First-principles data

When CH3C(CH3)NH* dissociation to CH3C(CH3)N* + H* at the (110) surface of molybdenum is calculated with rev-vdW-DF2 (remark: not checked against measurements), the reaction energy E_rxn, non-interacting separate adsorbates is -1.07 eV.

When Al(N(CH3)2)2(Cp)* → Al(N(CH3)2)2* + (Cp)* on the Al/Ni-terminated NiAl(110) surface is calculated with optB88-vdW//rev-vdW-DF2 (remark: this method puts whole depositions too far uphill), the reaction energy E_rxn, non-interacting separate adsorbates is 0.19 eV.

When the reaction CH2C(CH2)CH2O* → CH2C(CH)CH2O* + H* on Ru(10-15) is calculated with optB88-vdW//rev-vdW-DF2 (remark: not checked against measurements), the reaction energy E_rxn, non-interacting separate adsorbates is 0.06 eV.

When the reaction AlClI* → AlI* + Cl* on Al/Co-terminated CoAl(110) is calculated with RPBE//rev-vdW-DF2 (remark: this method puts whole depositions too far uphill; a bond is so stretched that an adsorbate may be little more than its pieces), the reaction energy E_rxn, non-interacting separate adsorbates is 0.46 eV.

When CH2NC* dissociation to CHNC* + H* at the (111) surface of rhodium is calculated with optB88-vdW//rev-vdW-DF2 (remark: not checked against measurements), the reaction energy E_rxn, non-interacting separate adsorbates is 0.31 eV.

We ran r²SCAN+rVV10 on the reaction HfCp(NMe2)3 → Hf(C5H5)(NMe2)2* + NMe2* (HfCp(NMe2)3 = (cyclopentadienyl)tris(dimethylamido)hafnium) on a-TiO2 (4.1 OH/nm²) (1.46 nm² supercell) (remark: not checked against measurements; one patch of a glass that a learned potential made) and found that its ΔE_rxn (separated reactants → adsorbed products) is -1.96 eV.

We ran rev-vdW-DF2 on CHC(C)NH2* dissociation to CC(C)NH2* + H* at the (0001) surface of cobalt (remark: not checked against measurements) and found that its reaction energy E_rxn, non-interacting separate adsorbates is 0.08 eV.

We ran HSE06-D3(BJ)//r²SCAN+rVV10 on the reaction Cl* + SiH4 → H* + SiH3Cl on 2×1-reconstructed Si(100) with both atoms of each dimer terminated by one Cl apiece (1.18 nm² supercell) (remark: not checked against measurements; the gaseous product is hardly bound there) and found that its ΔE_rxn (separated reactants → adsorbed products) is 0.02 eV.

We ran optB88-vdW//rev-vdW-DF2 on the reaction NHN* → NH* + N* on Mo/N-terminated β-Mo2N(001) (remark: not checked against measurements) and found that its reaction energy E_rxn, non-interacting separate adsorbates is -1.37 eV.

When the reaction La-O + H2O → La-OH + H-O of one molecule with one La-O bond in LaAlO3 (amorphous) (for one 2.48 Å bond chosen as representative, with 8 O around the La under attack and 4 La around the leaving O, at 94°, 98° and 147° to the bond) is calculated with r²SCAN on r²SCAN+rVV10 geometries (remark: the same calculation in r2SCAN+rVV10 missed its lab check on reaction energies; a learned potential made the glass; other bonds change too; the search is unsure in glasses with a metal; the attacked bond doesn't fully break), the ΔEr with respect to the isolated gas molecule and the empty glass host (exothermic if < 0) is -0.20 eV.

We ran r²SCAN on r²SCAN+rVV10 geometries on the reaction Ta-N + HF → Ta-F + H-N of one molecule with one Ta-N bond in Ta3N5 (amorphous) (min. found across such bonds) (remark: the same calculation in r2SCAN+rVV10 missed its lab check on reaction energies; a learned potential made the glass; the search is unsure in glasses with a metal; the attacked bond doesn't fully break) and found that its ΔEr with respect to the isolated gas molecule and the empty glass host (exothermic if < 0) is -1.75 eV.

When the reaction Si-C + HF → Si-F + H-C of one molecule with one Si-C bond in amorphous SiOCN with 11 at.% H (Si40O40N18C10H14 model) (attack on Si bonded to 3 O and 1 C, cleaving one 1.98 Å bond to C that carries 2 H and 2 Si, at 101°, 102° and 140° to that bond, site chosen for low product energy) is calculated with rev-vdW-DF2 on r²SCAN+rVV10 geometries (remark: the same calculation in r2SCAN+rVV10 missed its lab check on reaction energies; the glass is a bond-switching model), the ΔEr with respect to the isolated gas molecule and the empty glass host (exothermic if < 0) is -2.94 eV.

We ran HSE06-D3(BJ)//r²SCAN+rVV10 on the reaction O-[C2H5]* + MoO2Cl2 → O-MoO2Cl* + [C2H5]Cl at a full inhibitor layer of iodoethane (bound by EtI + H* → C2H5* + HI; 4.5 per nm²) on a-Al2O3 (7.2 OH/nm²) (1.11 nm² supercell) (remark: not checked against measurements; one patch of a glass that a learned potential made; the slab has a lower form) and found that its ΔE_rxn (separated reactants → adsorbed products) is -1.11 eV and its overall energy change of reaction from isolated reactants to isolated products is -1.28 eV.

We ran r²SCAN+rVV10//rev-vdW-DF2 on the bimolecular surface reaction of IrCl₃ and BH₂ adsorbates to IrCl₂ and BH₂Cl adsorbates on the (111) face of iridium (remark: this method puts whole depositions too far uphill; a bond is so stretched that an adsorbate may be little more than its pieces) and found that its reaction energy E_rxn, non-interacting separate adsorbates is 0.04 eV.

We ran optB88-vdW//r²SCAN+rVV10 on the reaction Ru(tmm)(CO)3 → Ru(tmm)(CO)2* + CO* (Ru(tmm)(CO)3 = tricarbonyl(trimethylenemethane)ruthenium) at a full inhibitor layer of ethanol (bound by EtOH → C2H5O* + ½ H2; 4.7 per nm²) on bare copper(111) (1.48 nm² supercell) (remark: not checked against measurements; the inhibitors move aside, over an unknown barrier) and found that its ΔE_rxn (separated reactants → adsorbed products) is 0.55 eV.

We ran optB88-vdW//r²SCAN+rVV10 on the reaction O-H* + WCl5 → O-WCl4* + HCl on Cu2O(100) with 5.6 bridging OH per nm² (a model of copper's native oxide) (1.43 nm² cell) (remark: not checked against measurements) and found that its ΔE_rxn (separated reactants → adsorbed products) is -1.91 eV, its overall energy change of reaction from isolated reactants to isolated products is -1.57 eV and its by-product desorption energy is 0.33 eV.

When the reaction N-H* + MoCp2H2 → N-MoH2(C5H5)* + CpH (MoCp2H2 = bis(cyclopentadienyl)dihydridomolybdenum) on NH2/NH-terminated amorphous Si3N4 (4.3 NH2/nm², 4.3 NH/nm²) (1.16 nm² supercell) is calculated with rev-vdW-DF2//r²SCAN+rVV10 (remark: not checked against measurements; its edge-sharing tetrahedra may be unusually reactive; one patch of a glass that a learned potential made; the slab has a lower form), the ΔE_rxn (separated reactants → adsorbed products) is 0.57 eV, the overall energy change of reaction from isolated reactants to isolated products is 1.73 eV, the E(separated products) − E(separated reactants), with the surface annealed is 1.35 eV and the by-product desorption energy is 1.16 eV.

When the reaction Si-OH + H2O → Si-OH + H2O of one molecule with one Si-OH bond in a-SiO2 (1 OH per 6 Si, Si36O75H6 supercell) (attack at Si with 4 O nearest neighbors, breaking a typical 1.62 Å bond to O, which has 1 H and 1 Si as neighbors and a bond angle of 118°) is calculated with rev-vdW-DF2 on r²SCAN+rVV10 geometries (remark: the same calculation in r2SCAN+rVV10 missed its lab check on reaction energies; the glass is a bond-switching model; an exchange, so it measures only a rearrangement of the glass), the ΔE_rxn (vs. free molecule + empty glass, by-product removed to the gas phase, negative = favourable) is 0.01 eV.

When the reaction Ti(N(CH3)2)2Cl2* → Ti(N(CH3)2)2Cl* + Cl* on N/Ti-terminated TiN(100) is calculated with r²SCAN+rVV10//rev-vdW-DF2 (remark: this method puts whole depositions too far uphill), the reaction energy E_rxn, non-interacting separate adsorbates is 0.99 eV.

We ran optB88-vdW//rev-vdW-DF2 on the elementary step acac* + CH3OH* -> Hacac* + CH3O* on the Ni(111) surface (Hacac: acetylacetone (enol), acac: acetylacetonate) (remark: not checked against measurements) and found that its reaction energy E_rxn, non-interacting separate adsorbates is -0.12 eV.

When the reaction Si(nPr)(OMe)3 → Si(nPr)(OMe)2* + OMe* (with further changes of bonds; Si(nPr)(OMe)3 = trimethoxy(propyl)silane) on a-HfO2 (6.7 OH/nm²) (1.19 nm² supercell) is calculated with ωB97M-V//r²SCAN+rVV10 (remark: not checked against measurements; one patch of a glass that a learned potential made; other bonds change too), the ΔE_rxn (separated reactants → adsorbed products) is -1.96 eV.

When the reaction MoI2* + H* → MoI* + HI* on Si-terminated Mo3Si(110) is calculated with RPBE//rev-vdW-DF2 (remark: this method puts whole depositions too far uphill), the reaction energy E_rxn, non-interacting separate adsorbates is 1.11 eV.

We ran r²SCAN+rVV10//rev-vdW-DF2 on scission of CH2OH* into HCHO* and H* on the (011) face of IrSi terminated by Si (axes b < a < c) (remark: not checked against measurements) and found that its reaction energy E_rxn, non-interacting separate adsorbates is -0.78 eV.

We ran ωB97M-V//r²SCAN+rVV10 on the reaction Mo(cht)(CO)3 → Mo(cht)(CO)2* + CO (Mo(cht)(CO)3 = tricarbonyl(cycloheptatriene)molybdenum) at a full inhibitor layer of butylphosphonic acid (bound by BuPO3H2 + OH* → PC4H10O3* + H2O; 3.4 per nm²), less one molecule per cell, on a-SiO2 (4.1 OH/nm²) (1.45 nm² supercell) (remark: not checked against measurements; a spectator ligand has slipped on or left its metal; one patch of a glass that a learned potential made; the slab has a lower form) and found that its ΔE_rxn (separated reactants → adsorbed products) is 0.95 eV and its overall energy change of reaction from isolated reactants to isolated products is 1.11 eV.

When the reaction Hacac → acac* + H* (by O-H scission; Hacac = acetylacetone (enol)) on amorphous-like RuO2 layer on Ru(0001) with 3.8 surface OH per nm² (modelling Ru's native oxide) (1.57 nm² supercell) is calculated with RPBE//r²SCAN+rVV10 (remark: not checked against measurements; its electronic state is in doubt; one patch of a glass that a learned potential made), the ΔE_rxn (separated reactants → adsorbed products) is 0.99 eV.

When the reaction SiH3Cl* → SiH3* + Cl* on Ni/Si-terminated NiSi(010) (axes b < a < c) is calculated with r²SCAN+rVV10//rev-vdW-DF2 (remark: not checked against measurements; a pose with a barely broken bond is lower), the reaction energy E_rxn, non-interacting separate adsorbates is -0.60 eV.

We ran RPBE//rev-vdW-DF2 on the surface step WOCl4* + B* → WOCl3* + BCl* on the (110) face of tungsten (remark: this method puts whole depositions too far uphill) and found that its reaction energy E_rxn, non-interacting separate adsorbates is -1.11 eV.

When the reaction SiC* → C* + Si* on Si-terminated CoSi2(111) is calculated with optB88-vdW//rev-vdW-DF2 (remark: not checked against measurements; the surface itself rearranges), the reaction energy E_rxn, non-interacting separate adsorbates is 0.48 eV.

We ran RPBE//rev-vdW-DF2 on Al(C2H5)I2_ad → Al(C2H5)I_ad + I_ad on Al-terminated γ-TiAl (110) (remark: this method puts whole depositions too far uphill) and found that its reaction energy E_rxn, non-interacting separate adsorbates is -0.07 eV.

When AlH(CH3)Cl* dissociation into AlHCl* and CH3* on the Al/Rh-terminated RhAl(110) surface is calculated with r²SCAN+rVV10//rev-vdW-DF2 (remark: this method puts whole depositions too far uphill; a bond is so stretched that an adsorbate may be little more than its pieces), the reaction energy E_rxn, non-interacting separate adsorbates is 0.09 eV.

When the reaction cyclo[CH2CH2CH2CHCHCH]* → chd* + H* on Si-terminated C49-TiSi2(021) (axes a < c < b) (chd: 1,3-cyclohexadiene) is calculated with r²SCAN+rVV10//rev-vdW-DF2 (remark: not checked against measurements; the surface itself rearranges), the reaction energy E_rxn, non-interacting separate adsorbates is 0.13 eV.

We ran HSE06-D3(BJ)//r²SCAN+rVV10 on the reaction CH3* + H* → CH4(g) (recombinative desorption) at two bonded surface atoms (Ga-CH3 and N-H) on otherwise clean Al0.25Ga0.75N(10-10) (1.29 nm² cell) (remark: not checked against measurements; one random arrangement of the alloy) and found that its reaction energy including product desorption is 1.77 eV, its reaction energy with products still adsorbed is 1.47 eV and its product desorption energy is 0.30 eV.